Simulation summary

We ran PBEsol+D3(BJ) on a neutral Zn vacancy ($\mathrm{V_{Zn}}$) (site 3 of 3) in ordered Mg$_{0.5}$Zn$_{0.5}$Se [P3m1] (periodic cell with 36 atoms) and found that its net spin moment of the cell is 1.978 μB and its largest spin moment on one atom is 0.446 μB.

We ran DFT (PBEsol) on Pt$_{2}$CuGa [I4/mmm] and found that its density of states within about 0.4 eV of the Fermi level is 0.266 states/eV per atom.

We ran vdW-DF-cx on the (11-20) surface of B2PSb [R3m] (6.9 Å film) and found that its ionization energy is 5.07 eV.

When a neutral Zn-on-Al antisite defect ($\mathrm{Zn_{Al}}$) in Zn$_{4}$Al$_{3}$ [P6$_{3}$/m] (in the aluminum-rich limit, using a cell of 28 atoms) is calculated with DFT (PBEsol) (remark: doubtful), the formation energy is -0.14 eV.

We ran DFT (PBEsol) on La2PdCuGe2 [P-6m2] and found that its volume is 21.9 Å³ per atom.

When the (010) facet of CsAu$_{2}$P [Cmcm] (14.4 Å thick film) is calculated with HSE12, the calculated band gap is 1.87 eV.

When ordered GaP$_{0.5}$Sb$_{0.5}$ [P3m1] is calculated with r2SCAN+rVV10, the volume is 24.1 Å³ per atom.

When Ga substituting for Pt in BaPtCu [P-6m2] (1 in 8) is calculated with DFT (r2SCAN) (remark: doubtful), the substitution energy is 0.77 eV.

When an As dopant on a P site ($\mathrm{As_{P}}$) (site 2 of 2) in HgP$_{2}$ [Cm] (1/24 substitution) is calculated with r2SCAN+D3(BJ), the lattice constant a is 5.664 Å, the lattice constant b is 3.272 Å, the lattice constant c is 7.621 Å, the mean distance from the doped site to its 3 nearest neighbours is 2.364 Å and the change in volume per atom is 0.749 %.

We ran vdW-DF-cx on a neutral Ta vacancy ($\mathrm{V_{Ta}}$) in TaW$_{4}$N$_{5}$ [P$\bar{6}$m2] (40 atoms per supercell, pure elements as reference) (remark: doubtful: it includes the strain energy of another functional's geometry) and found that its formation energy is 0.99 eV.

We ran hybrid DFT (HSE06) on Ga substituting for Si in Ta2Ni2GeSi [Pmc21] (1 in 4) (remark: doubtful: it includes the strain energy of another functional's geometry) and found that its substitution energy is 1.20 eV.

When a (010)-cut slab of MgSiPAs (approximately 8 Å in thickness, {110}-oriented with respect to the parent tetragonal axes) is calculated with DFT (r2SCAN), the electron affinity is 4.26 eV.

We ran TASK on ordered K$_{0.2}$Na$_{0.8}$I [Immm] and found that its calculated band gap is 6.68 eV.

We ran WC on a W dopant on a vanadium site ($\mathrm{W_{V}}$) in sulvanite-type Cu$_{3}$VTe$_{4}$ (1/4 substitution) and found that its net spin moment of the cell is 1 μB and its largest spin moment on one atom is 0.423 μB.

We ran vdW-DF3-opt1 on Rb$_{2}$NbI$_{6}$ [Fm$\bar{3}$m] and found that its formation energy is -1.27 eV per atom.

When WCo$_{2}$Ni [I4/mmm] is calculated with DFT (PBEsol), the volume is 11.3 Å³ per atom.

When the (001) facet of MnSe$_{2}$O$_{5}$ [C2/c] (10.2 Å thick film) is calculated with HISS, the calculated band gap is 4.54 eV.

We ran DFT (PBEsol) on TiNb$_{4}$C$_{4}$ [I4/m] and found that its density of states within about 0.2 eV of the Fermi level is 0.488 states/eV per atom, its shear modulus (Hill average) is 156.3 GPa, its Young's modulus (Hill average) is 386.0 GPa, its elastic constant C11 is 448.8 GPa, its elastic constant C12 is 123.5 GPa and its elastic constant C13 is 123.5 GPa.

When the (11-20) surface of MgHfAs2 [R3m] (9.5 Å film) is calculated with DFT (r2SCAN), the mean distance to the nearest neighbour is 2.631 Å, the distance between the film's outermost nuclei is 8.177 Å and the shortest distance between two atoms is 2.557 Å.

When the (001) surface of NbSn2 [I4/mmm] (4.6 Å film) is calculated with DFT (r2SCAN), the density of states within about 0.2 eV of the Fermi level is 0.956 states/eV per atom.

When a Zn dopant on a Cr site ($\mathrm{Zn_{Cr}}$) in NaCaCrH$_{6}$ [F$\bar{4}$3m] (1/4 substitution) is calculated with DFT (PBEsol), the net spin moment of the cell is 10 μB and the largest spin moment on one atom is 2.120 μB.

We ran hybrid DFT (HSE06) on a Cu dopant on a Mg site ($\mathrm{Cu_{Mg}}$) in AlB2-type MgB$_{2}$ [P6/mmm] (6.25% Cu-doped) and found that its density of states within about 0.4 eV of the Fermi level is 0.188 states/eV per atom.

We ran PET-OMat-S (machine-learned potential) on Mg$_{3}$Y$_{3}$Cu$_{2}$Ga [P$\bar{6}$2m] and found that its formation energy is -0.27 eV per atom.

When the (110) facet of Co$_{3}$Zn [P4/mmm] (3.6 Å thick film) is calculated with SOGGA, the magnetic moment is 1.22 μB per atom.

When the (11-20) surface of MgSc2Au4In [R-3m] (4.7 Å film) is calculated with DFT (r2SCAN), the mean distance to the nearest neighbour is 2.781 Å, the distance between the film's outermost nuclei is 2.787 Å and the shortest distance between two atoms is 2.713 Å.

When the (010) facet of Li$_{2}$ZnGeO$_{4}$ [Pmn2$_{1}$] (11.0 Å thick film) is calculated with HISS (remark: doubtful: it includes the strain energy of another functional's geometry), the surface energy is 0.50 J/m².

When YIrBi [P$\bar{6}$2m] is calculated with PET-OMat-S (machine-learned potential), the volume is 22.7 Å³ per atom.

We ran hybrid DFT (HSE06) on the (100) surface of KPbF2Br [Cmcm] (5.9 Å film) and found that its mean distance to the nearest neighbour is 2.553 Å, its distance between the film's outermost nuclei is 6.778 Å and its shortest distance between two atoms is 2.243 Å.

When a neutral Hf-on-W antisite defect ($\mathrm{Hf_{W}}$) (site 1 of 6) in ordered Hf$_{0.5}$Ti$_{0.5}$W$_{7}$ [Cmmm] (periodic cell with 32 atoms) is calculated with DFT (r2SCAN), the mean outward shift of the defect site's first shell of neighbours is 0.037 Å and the largest shift of a host atom is 0.037 Å.

When CaYLuO$_{4}$ [Cmc2$_{1}$] is calculated with DFT (PBEsol), the volume is 13.5 Å³ per atom.

We ran r2SCAN+D3(BJ) on neutral interstitial O ($\mathrm{O_{i}}$) in Sr$_{2}$CuP$_{2}$O$_{8}$ [C2/m] (26 atoms per supercell, pure elements as reference) (remark: not the ground state; doubtful: it includes the strain energy of another functional's geometry) and found that its formation energy is 1.66 eV.

We ran DFT (r2SCAN) on Ga8P2As3Sb3 [P3m1] and found that its lattice constant a is 4.082 Å and its lattice constant c is 26.96 Å.